According to r2SCAN, YFO (YFeO3) (#161) has a largest atomic moment of 3.76 μB, a magnetisation of 0.00 T and a lead of parallel spins over the best other order of -279 meV per magnetic atom. Experimentally, YFeO3 (orthoferrite, Pnma) has a saturation magnetisation of 0.0106 T (weak net moment of canted antiferromagnet). According to r2SCAN, Hf2Ag3B3 (#15) has a volume of 13.6 Å³/atom. According to r2SCAN+U, CoMnBO5 (#14) has a density of 4.99 g/cm³ and an energy above competing phases of 37 meV/atom. According to r2SCAN+U, Y2Ni2O5 (#4) has a density of 5.57 g/cm³ and an energy above competing phases of 229 meV/atom. At the r2SCAN level, Sr2Sc2Te5 (#71) shows a net magnetic moment of 0.00 μB/atom. At the PBEsol level, Na2MnN2 (#72) shows a net magnetic moment of 0.00 μB/atom. At the r2SCAN level, Fe5CoGaGe (#123) shows a largest atomic moment of 2.78 μB, a magnetisation of 1.78 T, a size of the spin polarisation at Fermi level of 19 % and a lead of parallel spins over the best other order of 55 meV per magnetic atom. At the r2SCAN+U, by a search for non-collinear orders level, PaMo3O10 (#183) shows a net moment with spins free to turn of 3.00 μB per formula unit.